HfO2 film on the Si(001) substrate, O atom (bonded to 1 B at 1.36 Å and 1 Si at 1.70 Å with an angle of 135°; bonded to the added B; 0.2 Å into the Si from the interface) at a Si dangling bond (backed by two Si and one O) with B in place of the Si (charge 0; 0.9 Å into the Si from the interface) in a stack
functional: HSE06 ΔSCF
remark: atoms' shifts narrowly missed their lab check; one small model of the interface
defect-induced shift in the O 1s binding energy of the same atom: 0.38 eV

bare GaN(10-10), ordered monolayer of the phosphonic acid C11H23O3P (R-PO(OH)2 → RPO3H* + H*, R = undec-10-enyl, H* on a surface anion), 4.06 molecules per nm², 2 per cell
functional: r²SCAN+rVV10 on rev-vdW-DF2 geometries
remark: not checked against measurements; protons moved, so the layer isn't quite the equation's product
grafting energy per molecule from the vapour onto the ungrafted surface (favourable when negative): -5.42 eV

Au [Fm-3m], vacancy-assisted Li migration, on the Au sublattice, in a pair with one Au vacancy
functional: PBEsol on r²SCAN geometries
remark: the same calculation in r2SCAN missed its lab check on differences between solutes
activation energy of diffusion with equilibrium vacancies: 1.39 eV
Q at fixed vacancy concentration: 0.73 eV

HfO2, Hf recoil, m-phase (baddeleyite), a < b < c, β = 99°, 7 oxygen neighbours, supercell of 192 atoms at 0 K, launched along [-1 -0.09 0.02], 47° from pointing at a bonded neighbour, closest approach of the path line 0.8 Å to the O atom 3.5 Å ahead, single 51.4 eV recoil event
functional: PBEsol on r²SCAN geometries
remark: not checked against measurements
maximum potential energy along the trajectory relative to the perfect crystal: 31.91 eV

clean C54-TiSi2(001), surface Ti atom (bonded to 8 Si, and to Cl of the adsorbate; 0.1 Å above the adsorbate-free surface's top heavy atom; one of 2 alike) beside intact adsorbed MoOCl4, areal coverage of 0.64 per square nanometer
functional: PBEsol ΔSCF on r²SCAN+rVV10 geometries
remark: its lab check passed, but had no case like this; the thin slab distorts; the surface is metastable, as it has a lower form; partly dissociated, with a bond stretched by over 18%; at best metastable, as a reacted form is lower
ΔEB(Ti 2p3/2) relative to the substrate line: 0.61 eV

HfZrO4 [Pc], S on O's site, on the O site with 2 Hf + 2 Zr neighbours at a mean 2.19 Å, net spin 0 μB at charge +4 and 1 μB at charge +3, in a metastable form at charge +3
functional: r²SCAN
remark: it has rearranged away from the named sites; one charge is never the lowest (negative U); the carrier changes its orbital on the way; one vibration describes it poorly; from an extrapolated curve; such barriers missed their lab check, and real ones can be far lower
ΔEb for electron capture, q = +4 (classical, from potential energy curves along the configuration coordinate): 0.00 eV

In-Ga-Zn oxide (amorphous, 2:1:1 metal atomic ratio), O atom (neighbours Zn at 1.90 Å (which has 3 O), In at 2.11 Å (6 O), In at 2.16 Å (3 O); 2.75 Å from the defect) at an O vacancy with one H 2.3 Å away (charge -1; as H on metal; the missing O was bonded to 1 In, 1 Ga and 1 Zn; the metals nearest to the vacant site are Ga at 1.6 Å, In at 1.8 Å, Zn at 2.6 Å, Zn at 2.9 Å and Ga at 3.4 Å)
functional: HSE06 on r²SCAN geometries
remark: such values missed their lab check; a learned potential made the glass; metals trap two of the electrons, and in HSE06 such forms are almost never as stable as charge +1
¹⁷O NMR quadrupolar coupling parameter C_Q: 4.73 MHz
electric-field-gradient (EFG) asymmetry η: 0.57

MoB [I41/amd], single-crystalline, (001) top surface, in-plane current with I ⟂ [100], specularity parameter p = 0 at all surfaces
functional: r²SCAN + a Boltzmann size-effect model
remark: not checked against measurements; its bulk resistivity comes from a calculation that missed its lab check
ρ_film (5 nm, 295 K): 19.0 μΩ-cm
ρ_film (10 nm, 295 K): 15.6 μΩ-cm
ρ_film (20 nm, 295 K): 13.7 μΩ-cm